Simulation summary

r²SCAN+rVV10 gives a free-standing (110) slab of polar orthorhombic (Pca21) ZrO$_{2}$ with 8 cation layers (polar axis c, 2×1 cell, bare) (remark: not checked against measurements) a polar displacement in the film's middle as a share of the bulk's (along the bulk's direction) of 96 %, a polar displacement of the cations relative to the anions in the film's middle (in-plane magnitude) of 0.278 Å and a polar displacement of the cations relative to the anions in the film's middle (out-of-plane magnitude) of 0.000 Å.
r²SCAN with a full core hole gives an O atom (neighbours Ga at 1.84 Å (which has 4 O), Ga at 1.92 Å (4 O), In at 2.24 Å (5 O), In at 2.46 Å (6 O); 3.13 Å from the defect) at an O vacancy (charge +2; the missing O was bonded to 1 In, 1 Ga and 1 Zn; nearest metals Zn at 1.7 Å, In at 2.1 Å, Ga at 2.9 Å, Zn at 3.2 Å and Zn at 3.5 Å) in amorphous InGaZnO$_{4}$ generated with a cooling rate of 270 K/ps (1 eV broadening, energy scale calibrated to ZnO's measured peak) (remark: such values missed their lab check; a learned potential made the glass; includes a lasting rearrangement of the glass) an onset of the O K-edge absorption (where the cross-section reaches 0.25 Mb) of 532.34 eV, a centroid of the O K-edge absorption (over 528 to 548 eV) of 538.69 eV, a peak energy of the O K-edge absorption (1st of 4 peaks) of 534.7 eV, a peak energy of the O K-edge absorption (2nd of 4 peaks) of 537.1 eV, a peak energy of the O K-edge absorption (3rd of 4 peaks) of 540.6 eV and a peak energy of the O K-edge absorption (4th of 4 peaks) of 545.1 eV.
r2SCAN predicts that Cl$_{\mathrm{i}}$ migration in N1 Ti1 [Fm$\bar{3}$m, no. 225] (at rest Cl takes a site of N and pushes that atom out, at the highest saddle for diffusion in three dimensions, Cl next to 4 N and 4 Ti, host N displaced off the lattice sites) has a vibrational energy ħω of Cl in the fixed host (lower of two modes across the path) of 62 meV and a vibrational energy ħω of Cl in the fixed host (higher of two modes across the path) of 62 meV.
r2SCAN gives the Σ3 (22$\bar{1}$)/(001) asymmetric tilt boundary with a [1$\bar{1}$0] tilt axis in diamond-structured C (remark: not checked against measurements; a lower structure may exist) a work of separation to the crystal's plain, relaxed faces of 9.87 J/m².
CCSD(T)//PBE0-D3(BJ) gives the gas-phase reaction cyclo[C(CH3)(SiH3)CHCHCHCH] → MeCp + SiH3 a reaction enthalpy at 298 K of 279.0 kJ/mol.
rev-vdW-DF2//r²SCAN+rVV10 gives the reaction C2H5S* + H2 → EtSH + H* at a full inhibitor layer of ethanethiol (bound by EtSH + OH* → C2H5S* + H2O; 4.5 per nm²) on amorphous Al2O3 with 7.2 OH per nm² (1.11 nm² cell) (remark: r2SCAN+rVV10 missed its lab check on layers' densities and losses; an approximate top, which may be no true saddle; one patch of a glass that a learned potential made; the slab has a lower form) an activation barrier (from the adsorbed state) of 1.48 eV and a transition-state energy (relative to the separated reactants) of 1.44 eV.
ωB97M-V//ωB97X-D3(BJ) predicts that gaseous H11Si6 (SMILES [SiH]1[SiH2][SiH2][SiH2][SiH2][SiH2]1) (remark: not checked against measurements) has an adiabatic ionization energy of 6.40 eV.
CCSD(T)//PBE0-D3(BJ) gives the gas-phase reaction PEt3 → PEt2 + Et a bond dissociation enthalpy at 298 K of 296.1 kJ/mol.
r²SCAN-D4//ωB97X-D3(BJ) gives the product complex of the gas-phase ligand exchange TaCl5 + Zn(C2H5)2 → Ta(C2H5)Cl4 + Zn(C2H5)Cl (singlet) (remark: not checked against measurements) an enthalpy at 298 K relative to the separated reactants of -96.6 kJ/mol.
LAK on r²SCAN geometries predicts that an O atom (bonded to 1 In and 2 Ga; to 2 In and 2 Ga without the defect; 3.16 Å from the defect) at an O vacancy (charge +2; the missing O was bonded to 3 In; nearest metals In at 2.3 Å, In at 2.5 Å, In at 2.7 Å, Ga at 3.3 Å and Ga at 3.9 Å) in a-InGaZnO (In:Ga:Zn = 1:2:1) (remark: such values missed their lab check; a learned potential made the glass) has a quadrupole coupling C_Q of ¹⁷O of 3.13 MHz.
RPBE//rev-vdW-DF2 gives BHCl on the (111) surface of nickel (remark: the same calculation in rev-vdW-DF2 missed its lab check) a formation energy (against BH3(g), HCl(g) and H2(g)) of -1.92 eV.
PBEsol gives Zn at the Σ11 (113)[1-10] symmetric tilt grain boundary in fcc Rh (one solute atom per 0.84 nm²) (remark: the same calculation in r2SCAN missed its lab check) a segregation energy from a substitutional site in bulk Rh (negative if bound) (most stable site) of -0.16 eV.
r²SCAN + spin-orbit coupling + Boltzmann transport with a constant mean free path predicts that Y2C3 [I-43d] (r2SCAN structure) (remark: the same calculation in r2SCAN missed its lab check) has an ordinary weak-field Hall coefficient at 295 K (negative if electron-like) of 12.5 ×10⁻¹⁰ m³/C.
PBEsol on HSE06 geometries gives Sb on Si's site in α-quartz SiO2 [P3221] (charge 0, spin 1/2, about C1 symmetry, nucleus: Si with 4 O at 1.61 to 1.62 Å, 3.34 Å from the atom with the most spin) a net spin on the atom (in its Voronoi cell) of 0.004 electrons.
B3LYP-D4/C-PCM gives the second intermediate in the aqueous cleavage of the Si-Ge bond of Si(GeH3)(OH)2-GeH3 (a cluster model of SiGe) by HF with H3O⁺ (3 further explicit waters, etchant at 1 mol/L, its parts already together, associative path; at this point: with the bond broken and a new group on the center) a Si-Ge distance (bond to the leaving group) of 4.209 Å, a Si-F distance (new bond) of 1.621 Å and an angle between the new bond and the bond to the leaving group of 83 degrees.
r²SCAN ΔSCF on r²SCAN+rVV10 geometries gives an F atom (bonded to Ta; F-Ta 1.84 Å) of intact adsorbed TaF5 on bare Cu(111) surface (coverage 1.14 per nm²) (remark: not checked against measurements; a charge-transfer final state, so the main line may lie higher) a core-level F 1s binding-energy shift (relative to F bonded to Ta in gaseous TaF5, 1.84 Å from its heavy neighbour, after adding the adsorbate-free surface's work function) of -2.95 eV and a final-state (screening) part of the F 1s shift (relative to F bonded to Ta in gaseous TaF5, 1.84 Å from its heavy neighbour, after adding the adsorbate-free surface's work function) of -2.44 eV.
LDA predicts that rutile TiO$_{2}$ with 1 Ti replaced by Sn in a supercell of 8 formula units ((101) film clamped to the lattice of MoO2, space group P1, the ideal rutile cell's axes) (remark: not checked against measurements; for one orientation of the dopants; undoped rutile TiO2 comes out much too soft; includes local shifts around the defects) has a mean polar displacement of Ti along a of 0.017 Å, a mean polar displacement of Ti along b of 0.021 Å and a mean polar displacement of Ti along c of 0.004 Å.
r2SCAN predicts that an interstitial C atom in monoclinic HfO$_{2}$ [P2$_{1}$/c, no. 14] (in its lowest form at each charge) (remark: not checked against measurements) has a relaxation volume (charge +4, Fermi level at the valence band top) of 0.0 Å³, a relaxation volume (charge +4, Fermi level at the conduction band bottom) of 3.5 Å³, a slope of the formation energy with tensile biaxial strain in the (001) plane (charge +4, Fermi level at the valence band top) of -97 meV/% and a slope of the formation energy with tensile strain under uniaxial stress along [100] (charge +4, Fermi level at the valence band top) of 168 meV/%.
HSE06 on r²SCAN geometries predicts that an In atom (bonded to 6 O at 2.10 to 2.51 Å) in a-InGaZnO (In:Ga:Zn = 3:1:1) (defect-free, quenched sample 4) (remark: such values missed their lab check, which had only other elements; a learned potential made the glass) has a quadrupole coupling C_Q of ¹¹⁵In of 194 MHz.
LC-ωPBE-D3(BJ)/SMD//B3LYP-D4 with no outer waters predicts that the aqueous equilibrium [In(H2O)6]³⁺ + C2H7NO ⇌ [In(C2H7NO)(H2O)4]³⁺ + 2 H2O (ligand, in any protonation state: ethanolamine) (remark: the same calculation in ωB97M-V/SMD missed its lab check; the method's mean absolute error on like measurements is 8.8 log units) has a log10 of the binding constant at 25 °C of 10.3.
LAK on r²SCAN geometries predicts that an O vacancy (charge +1; the missing O was bonded to 3 Ga; nearest metals Ga at 1.8 Å, Ga at 2.1 Å, Ga at 3.0 Å, Ga at 3.2 Å and Ga at 3.3 Å) in amorphous Ga$_{2}$O$_{3}$ (a-Ga$_{2}$O$_{3}$) (remark: not checked against measurements; a learned potential made the glass; this form is never the stable one in HSE06) has a standard deviation of the whole ESR pattern from In, Ga and H hyperfine splittings of 138.9 mT, a standard deviation of the whole ESR pattern from In, Ga and H hyperfine splittings (without the nucleus that adds most) of 2.4 mT and a participation ratio of the spin (as a share of a cell of about 180 atoms) of 0.021.
rev-vdW-DF2//r²SCAN+rVV10 predicts that the etch step (*Si)SiH2Cl + HCl(g) → *SiH + SiH2Cl2(g) (HCl breaking the last Si-Si back bond) on hydrogen-terminated silicon (111) with one Si-H bond per top-layer atom (1.15 nm² cell) (remark: not checked against measurements) has an adsorption energy before reaction (negative if bound) of -0.22 eV, a reaction energy (from the separated reactants to the separated products) of -0.54 eV, a reaction energy (from the separated reactants to the adsorbed products, before desorption) of -0.76 eV and a desorption energy of the gaseous product of 0.23 eV.
r²SCAN on r²SCAN+rVV10 geometries predicts that a Cl atom (in Cl2Si; bonded to Si, and to Ir of the surface) of reacted SiHCl3 (split into Cl2Si (on Ir and O), H (on O) and Cl (on Ir)) on p(2×2)-O/Ir(111) (0.25 ML, fcc hollow) (coverage 0.98 per nm²) (remark: other products may be lower) has a Bader charge of Cl (ground state) of -0.61 e, a Bader charge of Cl (with the core hole, counting its charge) of -0.05 e and an adsorbate's gain of Bader electrons with the core hole (which overstates the charge transfer) of 0.68.
CCSD(T)//ωB97X-D3(BJ) predicts that vapor-phase AsH$_{2}$(NH$_{2}$) splitting into neutral AsH$_{2}$ and NH$_{2}$ fragments (remark: not checked against measurements) has a bond dissociation energy at 0 K of 2.68 eV.